First-principles data

* one Ni adatom on strained Mo(110) (εxx = εyy = +3%): r2SCAN+rVV10 d(ad–Mo), shortest, most stable site 2.38 Å, vertical adatom height in the most favourable adsorption site, referenced to the clean surface's outermost atom 1.66 Å, QTAIM (Bader) charge at the minimum-energy site -0.44 e, unsigned Hirshfeld spin moment of the adatom in its ground-state adsorption site 0.00 Bohr magnetons